Calculated properties

the CdS model cluster Cd(OH)(H2O)2-SH at the second transition state of its cadmium–sulfur bond scission by HCl in aqueous medium (3 further explicit waters, etchant at 1 mol/L, its parts already together, a path on which the metal first binds the new group; at this point: Cd-S breaks) was studied in ωB97M-V/SMD//B3LYP-D4, where its WBI(Cd–S_leaving) equals 0.04, its q_IAO(central Cd) equals 1.53 e and its IAO partial charge of the leaving sulfur atom equals -0.81 e.